crystal, case, method, remark, result
amorphous SiOₓ with x = 1.5 (modelled as Si44O66), "one H2O molecule, at one cell's bottleneck, in a ring of 8 Si and 6 O atoms, centred 2.11 Å from the nearest atom of the undisturbed glass, closest contact H to O 1.64 Å, at the transition state", r2SCAN+rVV10, the glass is a bond-switching model, harmonic wavenumber ν̃ of the highest-frequency guest mode in a rigid glass matrix 3660 cm⁻¹; harmonic vibrational frequency of the guest's 2nd highest mode with the glass atoms frozen 3570 cm⁻¹; 3rd highest harmonic eigenfrequency of the guest with the glass immobilised 1590 cm⁻¹; harmonic vibrational frequency of the guest's 4th highest mode with the glass atoms frozen 680 cm⁻¹; harmonic vibrational frequency of the guest's 5th highest mode with the glass atoms frozen 560 cm⁻¹; harmonic vibrational frequency of the guest's 6th highest mode with the glass atoms frozen 550 cm⁻¹
phosphorus-doped oxide (PSG) with 1 P per 8 Si (Si32P4O74 cell), "one Cl2 molecule, saddle point at the diffusion bottleneck in one simulation cell, ring of 9 Si + 1 P + 10 O, center 1.9 Å from the nearest unperturbed host atom, closest contact d(Cl–O) = 2.76 Å", r2SCAN+rVV10, the glass is a bond-switching model, harmonic wavenumber ν̃ of the highest-frequency guest mode in a rigid glass matrix 530 cm⁻¹; harmonic vibrational frequency of the guest's 2nd highest mode with the glass atoms frozen 240 cm⁻¹; 3rd highest harmonic eigenfrequency of the guest with the glass immobilised 220 cm⁻¹; harmonic vibrational frequency of the guest's 4th highest mode with the glass atoms frozen 170 cm⁻¹; harmonic vibrational frequency of the guest's 5th highest mode with the glass atoms frozen 140 cm⁻¹
porous organosilicate glass (SiCOH) with a CH3:Si ratio of 2:3 (Si27C18O45H54 model), "one N2 molecule, at rest in the deepest energy well of a single cell, centered 3.05 Å from the closest atom of the undisturbed matrix, with a closest contact of 2.83 Å between N and H", r2SCAN+rVV10, the glass is a bond-switching model, harmonic wavenumber ν̃ of the highest-frequency guest mode in a rigid glass matrix 2500 cm⁻¹; harmonic vibrational frequency of the guest's 2nd highest mode with the glass atoms frozen 80 cm⁻¹; 3rd highest harmonic eigenfrequency of the guest with the glass immobilised 70 cm⁻¹; harmonic vibrational frequency of the guest's 4th highest mode with the glass atoms frozen 50 cm⁻¹; harmonic vibrational frequency of the guest's 5th highest mode with the glass atoms frozen 40 cm⁻¹
organosilicate glass (SiCOH) with CH3/Si = 1/3 (Si30C10O55H30 model), "one CH4 molecule, saddle point at one cell's diffusion bottleneck, centred 1.53 Å from the closest atom of the pristine glass, with a shortest contact of 2.12 Å (H–H)", r2SCAN+rVV10, the glass is a bond-switching model; a lower path may be missing, harmonic vibrational frequency of the guest's 13th highest mode with the glass atoms frozen 220 cm⁻¹; harmonic vibrational frequency of the guest's 14th highest mode with the glass atoms frozen 190 cm⁻¹
non-crystalline Si4O5N2, "one CH4 molecule, saddle point at the diffusion bottleneck in one simulation cell, ring of 6 Si + 1 N + 5 O, center 2.07 Å from the nearest unperturbed host atom, closest contact d(H–O) = 1.82 Å", r2SCAN+rVV10, a learned potential made the glass, harmonic vibrational frequency of the guest's 7th highest mode with the glass atoms frozen 1440 cm⁻¹; harmonic vibrational frequency of the guest's 8th highest mode with the glass atoms frozen 1340 cm⁻¹; harmonic vibrational frequency of the guest's 9th highest mode with the glass atoms frozen 1220 cm⁻¹; harmonic vibrational frequency of the guest's 10th highest mode with the glass atoms frozen 740 cm⁻¹; harmonic vibrational frequency of the guest's 11th highest mode with the glass atoms frozen 640 cm⁻¹; harmonic vibrational frequency of the guest's 12th highest mode with the glass atoms frozen 570 cm⁻¹
"hydrogenated amorphous silicon carbonitride (a-SiCN:H, 21 at.% H, Si46N32C26H28 cell)", "one NH3 molecule, site of lowest insertion energy in one supercell, nearest atom of the unperturbed glass 1.89 Å from its center, tightest contact H–H 1.30 Å, thermal motion neglected", r2SCAN+rVV10, "the glass is a bond-switching model; bonds of the glass change; for the intact gas, which may also react with the glass", harmonic wavenumber ν̃ of the highest-frequency guest mode in a rigid glass matrix 3420 cm⁻¹; harmonic vibrational frequency of the guest's 2nd highest mode with the glass atoms frozen 2980 cm⁻¹; 3rd highest harmonic eigenfrequency of the guest with the glass immobilised 2610 cm⁻¹; harmonic vibrational frequency of the guest's 4th highest mode with the glass atoms frozen 1610 cm⁻¹; harmonic vibrational frequency of the guest's 5th highest mode with the glass atoms frozen 1580 cm⁻¹; harmonic vibrational frequency of the guest's 6th highest mode with the glass atoms frozen 1440 cm⁻¹
"B/P co-doped amorphous silica (3 B and 2 P per 14 Si, Si28B6P4O75 supercell)", "one NH3 molecule, saddle-point configuration, bottleneck ring of one model cell (5 Si, 1 B, 1 P, 7 O), center-to-nearest-atom distance 2.14 Å in the undisturbed glass, minimum contact distance 2.12 Å (H···O)", r2SCAN+rVV10, the glass is a bond-switching model; a lower path may be missing, harmonic wavenumber ν̃ of the highest-frequency guest mode in a rigid glass matrix 3610 cm⁻¹; harmonic vibrational frequency of the guest's 2nd highest mode with the glass atoms frozen 3570 cm⁻¹; 3rd highest harmonic eigenfrequency of the guest with the glass immobilised 3450 cm⁻¹; harmonic vibrational frequency of the guest's 4th highest mode with the glass atoms frozen 1650 cm⁻¹; harmonic vibrational frequency of the guest's 5th highest mode with the glass atoms frozen 1640 cm⁻¹; harmonic vibrational frequency of the guest's 6th highest mode with the glass atoms frozen 1190 cm⁻¹
SiO2 glass of ordinary density modelled by the bond-switching method, "one H2 molecule, at rest in the deepest energy well of a single cell, centered 3.06 Å from the closest atom of the undisturbed matrix, with a closest contact of 2.77 Å between H and O", r2SCAN+rVV10, the glass is a bond-switching model, harmonic wavenumber ν̃ of the highest-frequency guest mode in a rigid glass matrix 4360 cm⁻¹; harmonic vibrational frequency of the guest's 2nd highest mode with the glass atoms frozen 240 cm⁻¹; 3rd highest harmonic eigenfrequency of the guest with the glass immobilised 190 cm⁻¹; harmonic vibrational frequency of the guest's 4th highest mode with the glass atoms frozen 170 cm⁻¹; harmonic vibrational frequency of the guest's 5th highest mode with the glass atoms frozen 130 cm⁻¹
organosilicate glass (SiCOH) with one methyl group to each Si (modelled as Si22C22O33H66), "one NH3 molecule, at one cell's lowest site, centred 2.37 Å from the nearest atom of the undisturbed glass, closest contact H to O 2.27 Å, at rest", r2SCAN+rVV10, the glass is a bond-switching model, harmonic vibrational frequency of the guest's 7th highest mode with the glass atoms frozen 280 cm⁻¹; harmonic vibrational frequency of the guest's 8th highest mode with the glass atoms frozen 230 cm⁻¹; harmonic vibrational frequency of the guest's 9th highest mode with the glass atoms frozen 200 cm⁻¹; harmonic vibrational frequency of the guest's 10th highest mode with the glass atoms frozen 120 cm⁻¹; harmonic vibrational frequency of the guest's 11th highest mode with the glass atoms frozen 110 cm⁻¹
amorphous SiC:H with a hydrogen content of 42 at.% (simulation cell Si40C44H60), "one CH4 molecule, site of lowest insertion energy in one supercell, nearest atom of the unperturbed glass 1.65 Å from its center, tightest contact H–H 1.92 Å, thermal motion neglected", r2SCAN+rVV10, the glass is a bond-switching model, harmonic vibrational frequency of the guest's 7th highest mode with the glass atoms frozen 1330 cm⁻¹; harmonic vibrational frequency of the guest's 8th highest mode with the glass atoms frozen 1330 cm⁻¹; harmonic vibrational frequency of the guest's 9th highest mode with the glass atoms frozen 1320 cm⁻¹; harmonic vibrational frequency of the guest's 10th highest mode with the glass atoms frozen 510 cm⁻¹; harmonic vibrational frequency of the guest's 11th highest mode with the glass atoms frozen 340 cm⁻¹; harmonic vibrational frequency of the guest's 12th highest mode with the glass atoms frozen 310 cm⁻¹
7 at.% F-doped silica glass (SiOF) modeled as Si36F8O68, "one Ne atom, transition-state structure in the ring of 11 Si and 11 O forming one cell's limiting constriction, whose centre lies 2.17 Å from the nearest atom of the undistorted network, shortest contact 2.53 Å from guest Ne to host O", r2SCAN+rVV10, the glass is a bond-switching model, harmonic wavenumber ν̃ of the highest-frequency guest mode in a rigid glass matrix 230 cm⁻¹; harmonic vibrational frequency of the guest's 2nd highest mode with the glass atoms frozen 110 cm⁻¹
a-SiOCN containing 11 at.% H (Si40O40N18C10H14 cell), "one H2O molecule, at rest in the deepest energy well of a single cell, centered 1.99 Å from the closest atom of the undisturbed matrix, with a closest contact of 1.83 Å between H and N", r2SCAN+rVV10, "the glass is a bond-switching model; for the intact gas, which may also react with the glass", harmonic wavenumber ν̃ of the highest-frequency guest mode in a rigid glass matrix 3810 cm⁻¹; harmonic vibrational frequency of the guest's 2nd highest mode with the glass atoms frozen 3280 cm⁻¹; 3rd highest harmonic eigenfrequency of the guest with the glass immobilised 1620 cm⁻¹; harmonic vibrational frequency of the guest's 4th highest mode with the glass atoms frozen 770 cm⁻¹; harmonic vibrational frequency of the guest's 5th highest mode with the glass atoms frozen 540 cm⁻¹; harmonic vibrational frequency of the guest's 6th highest mode with the glass atoms frozen 340 cm⁻¹
a-Si:H with C_H = 10 at.% (simulation cell: H12Si108), "one H2 molecule, site of lowest insertion energy in one supercell, nearest atom of the unperturbed glass 2.51 Å from its center, tightest contact H–H 2.24 Å, thermal motion neglected", r2SCAN+rVV10, a learned potential made the glass; bonds of the glass change, harmonic wavenumber ν̃ of the highest-frequency guest mode in a rigid glass matrix 4270 cm⁻¹; harmonic vibrational frequency of the guest's 2nd highest mode with the glass atoms frozen 290 cm⁻¹; 3rd highest harmonic eigenfrequency of the guest with the glass immobilised 250 cm⁻¹; harmonic vibrational frequency of the guest's 4th highest mode with the glass atoms frozen 220 cm⁻¹; harmonic vibrational frequency of the guest's 5th highest mode with the glass atoms frozen 210 cm⁻¹; harmonic vibrational frequency of the guest's 6th highest mode with the glass atoms frozen 140 cm⁻¹
non-crystalline TiO2, "one H2O molecule, saddle-point configuration at one amorphous cell's bottleneck, nearest atom 1.59 Å from the bottleneck center in the gas-free matrix, minimum penetrant–matrix distance H–O 1.38 Å", r2SCAN+rVV10, "a learned potential made the glass; bonds of the glass change; for the intact gas, which may also react with the glass; the gas reacts beyond the saddle; a lower path may be missing", harmonic vibrational frequency of the guest's 7th highest mode with the glass atoms frozen 550 cm⁻¹; harmonic vibrational frequency of the guest's 8th highest mode with the glass atoms frozen 390 cm⁻¹
amorphous SiBCN with 8% H (modelled as Si28B24N54C8H10), "one CH4 molecule, at one cell's bottleneck, in a ring of 8 Si, 3 B and 11 N atoms, centred 1.61 Å from the nearest atom of the undisturbed glass, closest contact H to H 1.89 Å, at the transition state", r2SCAN+rVV10, "the glass is a bond-switching model; for the intact gas, which may also react with the glass", harmonic vibrational frequency of the guest's 13th highest mode with the glass atoms frozen 360 cm⁻¹; harmonic vibrational frequency of the guest's 14th highest mode with the glass atoms frozen 260 cm⁻¹
amorphous Al2O3, "one N2 molecule, at one cell's bottleneck, centred 1.42 Å from the nearest atom of the undisturbed glass, closest contact N to Al 1.99 Å, at the transition state", r2SCAN+rVV10, "a learned potential made the glass; bonds of the glass change; for the intact gas, which may also react with the glass; one of the path's saddles is unconfirmed, so the barrier may be too low; a lower path may be missing", harmonic wavenumber ν̃ of the highest-frequency guest mode in a rigid glass matrix 2430 cm⁻¹; harmonic vibrational frequency of the guest's 2nd highest mode with the glass atoms frozen 520 cm⁻¹; 3rd highest harmonic eigenfrequency of the guest with the glass immobilised 440 cm⁻¹; harmonic vibrational frequency of the guest's 4th highest mode with the glass atoms frozen 370 cm⁻¹; harmonic vibrational frequency of the guest's 5th highest mode with the glass atoms frozen 280 cm⁻¹
"hydrogenated amorphous silicon carbonitride (a-SiCN:H, 39 at.% H, Si36N22C28H54 cell)", "one H2O molecule, at rest in the deepest energy well of a single cell, centered 2.17 Å from the closest atom of the undisturbed matrix, with a closest contact of 1.88 Å between H and N", r2SCAN+rVV10, "the glass is a bond-switching model; for the intact gas, which may also react with the glass", harmonic vibrational frequency of the guest's 7th highest mode with the glass atoms frozen 180 cm⁻¹; harmonic vibrational frequency of the guest's 8th highest mode with the glass atoms frozen 140 cm⁻¹; harmonic vibrational frequency of the guest's 9th highest mode with the glass atoms frozen 120 cm⁻¹
non-crystalline Si2N2O, "one H2O molecule, at rest in the deepest energy well of a single cell, centered 2.05 Å from the closest atom of the undisturbed matrix, with a closest contact of 1.91 Å between O and Si", r2SCAN+rVV10, "a learned potential made the glass; for the intact gas, which may also react with the glass", harmonic vibrational frequency of the guest's 7th highest mode with the glass atoms frozen 370 cm⁻¹; harmonic vibrational frequency of the guest's 8th highest mode with the glass atoms frozen 300 cm⁻¹; harmonic vibrational frequency of the guest's 9th highest mode with the glass atoms frozen 150 cm⁻¹
hydrogenated a-C containing 36 atom % H (C96H54 supercell), "one H2O molecule, at rest in the deepest energy well of a single cell, centered 2.15 Å from the closest atom of the undisturbed matrix, with a closest contact of 2.06 Å between H and C", r2SCAN+rVV10, "the glass is a bond-switching model; for the intact gas, which may also react with the glass", harmonic wavenumber ν̃ of the highest-frequency guest mode in a rigid glass matrix 3670 cm⁻¹; harmonic vibrational frequency of the guest's 2nd highest mode with the glass atoms frozen 3570 cm⁻¹; 3rd highest harmonic eigenfrequency of the guest with the glass immobilised 1620 cm⁻¹; harmonic vibrational frequency of the guest's 4th highest mode with the glass atoms frozen 470 cm⁻¹; harmonic vibrational frequency of the guest's 5th highest mode with the glass atoms frozen 390 cm⁻¹; harmonic vibrational frequency of the guest's 6th highest mode with the glass atoms frozen 260 cm⁻¹
amorphous SiO2 containing one OH for every six silicon atoms (simulated as Si36O75H6), "one CO2 molecule, at rest in the deepest energy well of a single cell, centered 2.92 Å from the closest atom of the undisturbed matrix, with a closest contact of 2.23 Å between O and H", r2SCAN+rVV10, the glass is a bond-switching model, harmonic wavenumber ν̃ of the highest-frequency guest mode in a rigid glass matrix 2410 cm⁻¹; harmonic vibrational frequency of the guest's 2nd highest mode with the glass atoms frozen 1350 cm⁻¹; 3rd highest harmonic eigenfrequency of the guest with the glass immobilised 640 cm⁻¹; harmonic vibrational frequency of the guest's 4th highest mode with the glass atoms frozen 630 cm⁻¹; harmonic vibrational frequency of the guest's 5th highest mode with the glass atoms frozen 130 cm⁻¹; harmonic vibrational frequency of the guest's 6th highest mode with the glass atoms frozen 110 cm⁻¹
sp²-hybridized amorphous BN, "one N2 molecule, at rest in the deepest energy well of a single cell, centered 3.23 Å from the closest atom of the undisturbed matrix, with a closest contact of 3.07 Å between N and B", r2SCAN+rVV10, "the glass is a bond-switching model; for the intact gas, which may also react with the glass", harmonic wavenumber ν̃ of the highest-frequency guest mode in a rigid glass matrix 2480 cm⁻¹; harmonic vibrational frequency of the guest's 2nd highest mode with the glass atoms frozen 110 cm⁻¹; 3rd highest harmonic eigenfrequency of the guest with the glass immobilised 100 cm⁻¹; harmonic vibrational frequency of the guest's 4th highest mode with the glass atoms frozen 80 cm⁻¹; harmonic vibrational frequency of the guest's 5th highest mode with the glass atoms frozen 50 cm⁻¹; harmonic vibrational frequency of the guest's 6th highest mode with the glass atoms frozen 40 cm⁻¹
amorphous ZrO2, "one He atom, at one cell's bottleneck, in a ring of 4 Zr and 4 O atoms, centred 1.54 Å from the nearest atom of the undisturbed glass, closest contact He to O 1.93 Å, at the transition state", r2SCAN+rVV10, a learned potential made the glass; bonds of the glass change, harmonic wavenumber ν̃ of the highest-frequency guest mode in a rigid glass matrix 940 cm⁻¹; harmonic vibrational frequency of the guest's 2nd highest mode with the glass atoms frozen 670 cm⁻¹
"hydrogenated silicon nitride glass (SiN:H, H atomic fraction 20%) represented by Si44N62H26", "one CH4 molecule, site of lowest insertion energy in one supercell, nearest atom of the unperturbed glass 1.91 Å from its center, tightest contact H–H 1.91 Å, thermal motion neglected", r2SCAN+rVV10, the glass is a bond-switching model, harmonic wavenumber ν̃ of the highest-frequency guest mode in a rigid glass matrix 3170 cm⁻¹; harmonic vibrational frequency of the guest's 2nd highest mode with the glass atoms frozen 3150 cm⁻¹; 3rd highest harmonic eigenfrequency of the guest with the glass immobilised 3130 cm⁻¹; harmonic vibrational frequency of the guest's 4th highest mode with the glass atoms frozen 3010 cm⁻¹; harmonic vibrational frequency of the guest's 5th highest mode with the glass atoms frozen 1580 cm⁻¹; harmonic vibrational frequency of the guest's 6th highest mode with the glass atoms frozen 1550 cm⁻¹
non-crystalline Zr2Al2O7, "one H2O molecule, at rest in the deepest energy well of a single cell, centered 2.37 Å from the closest atom of the undisturbed matrix, with a closest contact of 1.56 Å between H and O", r2SCAN+rVV10, "a learned potential made the glass; for the intact gas, which may also react with the glass", harmonic vibrational frequency of the guest's 7th highest mode with the glass atoms frozen 340 cm⁻¹; harmonic vibrational frequency of the guest's 8th highest mode with the glass atoms frozen 330 cm⁻¹; harmonic vibrational frequency of the guest's 9th highest mode with the glass atoms frozen 240 cm⁻¹